Ga2O3 in the amorphous state, O atom (bonded to 3 Ga; 3.72 Å from the defect) at interstitial H (charge +1; as a hydroxyl; nearest metals Ga at 2.4 Å, Ga at 2.7 Å, Ga at 3.1 Å, Ga at 3.3 Å and Ga at 3.3 Å) by r2SCAN (remark: not checked against measurements; a learned potential made the glass; without the cell's charged background, about 0.2 eV higher per unit of positive charge; with the core hole its sign may differ) → initial-state O 1s binding-energy shift (relative to its element's mean in the defect-free film) -0.01 eV, initial-state O 1s binding-energy shift (relative to the same atom without the defect) 0.29 eV
amorphous InGaZnO4 of low density (4.75 g/cm³), O atom (bonded to 2 Ga and 1 Zn; 2.56 Å from the defect) at an O vacancy holding one H (charge -1; as H on metal; the missing O was bonded to 2 In, 1 Ga and 1 Zn; nearest metals In at 1.7 Å, Ga at 2.0 Å, In at 2.4 Å, Zn at 2.7 Å and Zn at 3.4 Å) by r2SCAN (remark: not checked against measurements; a learned potential made the glass; it may ionize in a larger cell; metals trap two of the electrons, and in HSE06 such forms are almost never as stable as charge +1; without the cell's charged background, about 0.2 eV higher per unit of positive charge; with the core hole its sign may differ) → initial-state O 1s binding-energy shift (relative to its element's mean in the defect-free film) 0.44 eV, initial-state O 1s binding-energy shift (relative to the same atom without the defect) -0.13 eV
P42/nmc-phase Hf0.25Zr0.75O2 whose cation sites are 6.25% Al and whose O sites are 1.56% vacant, the vacancies compensating the dopant, cell and ions relaxed to zero stress, single Zr23Hf7Al2O63 SQS cell by r²SCAN+rVV10 → effective coordination number of Al 4.0, mean bond length of Al 1.824 Å, effective coordination number of Zr 6.5, mean bond length of Zr 2.144 Å, effective coordination number of Hf 6.3, mean bond length of Hf 2.119 Å
O vacancy in the vicinity of the a-Al2O3/a-HfO2 interface, 0.9 Å from interface 1 in a-Al2O3, coordinated by 2 Al and 1 Hf by TASK (remark: one site in one model; a lower structure may be missing; the same calculation in HSE06 missed its lab check) → effective correlation energy U (charge +1) -0.60 eV
ScAl7N8 (Cm), Ce on Sc's site, an ordered alloy by r²SCAN with HSE06 band edges (remark: a charge may not be stable; a further charge may be stable; not checked against measurements) → lowest stable charge -1 e
protolytic elimination of CH3OH from Hf(CH3O)3(NH2) + NH3 to form Hf(CH3O)2(NH2)2 in the gas phase by transition-state theory with Eckart tunneling on ωB97M-V//ωB97X-D3(BJ) (remark: this method missed its lab check on rates) → log10 of the reaction probability per collision (100 °C, high-pressure limit) -9.7, log10 of the reaction probability per collision (200 °C, high-pressure limit) -8.4, log10 of the reaction probability per collision (300 °C, high-pressure limit) -7.7, log10 of the reaction probability per collision (400 °C, high-pressure limit) -7.2
Y2Si2O7 in the amorphous state, reaction Si-O + HF → Si-F + H-O of one molecule with one Si-O bond, at one 1.57 Å bond between the attacked Si (bonded to 4 O) and the leaving O (bonded to 1 Si and 2 Y, at 125° and 140° to the bond), selected for its low transition state by PBE0-D3(BJ) on r²SCAN+rVV10 geometries (remark: a learned potential made the glass; the attacked bond doesn't fully break) → calculated gap of the cell at Γ (in the product) 6.72 eV
Cu (Fm-3m, No. 225), substitutional-interstitial Ir-O pair (Ir on the Cu site), 108-site cell, d_pair = 3.16 Å, 3 host neighbors in common, CN(O–Cu) = 6 by PBEsol on rescaled r²SCAN geometries (remark: not checked against measurements) → binding energy (positive if they attract) -0.112 eV
added Zn atom in borophosphosilicate glass, 3 B + 2 P per 14 Si, net charge +1, Fermi energy at midgap, cell average over ground-state sites by PBEsol on r²SCAN geometries (remark: not checked against measurements; the glass is a bond-switching model) → solution energy (against bulk Zn) 1.59 eV, solution energy (against a free Zn atom) 0.01 eV
amorphous phase of In-Ga-Zn-O with 5:1:6 cation stoichiometry, O atom (neighbours Zn at 1.88 Å (which has 3 O), In at 2.06 Å (4 O), In at 2.12 Å (5 O); 2.43 Å from the defect) at an O vacancy (charge +2; the missing O was bonded to 3 In and 1 Ga; nearest metals In at 2.4 Å, In at 2.5 Å, Ga at 2.6 Å, In at 2.8 Å and Zn at 3.4 Å) by HSE06 on r²SCAN geometries (remark: such values missed their lab check; a learned potential made the glass) → quadrupole coupling C_Q of ¹⁷O 4.56 MHz, field-gradient asymmetry η 0.06
cubic BN, Mg interstitial defect (Mg(i)), charge q = 0, n_def = 1×10²⁰ cm⁻³ by HSE06 (partly with r²SCAN force constants) + T-matrix and Boltzmann transport (remark: the same calculation in r2SCAN missed its lab check; from a small supercell, whose images affect the defect strongly) → reduction of the lattice thermal conductivity at 300 K 70 %, added thermal resistivity at 300 K 2.6 m K/kW
Al3Pt2 (P-3m1, No. 164), isolated [10-10] nanowire with a diameter of 0.65 nm, made, 15 atoms per unit cell, composition Al9Pt6 by r2SCAN (remark: partly reconstructed from the ideal cut) → mean change in bond length on relaxing from the ideal cut 1.2 %, largest distance between nuclei across the wire 5.0 Å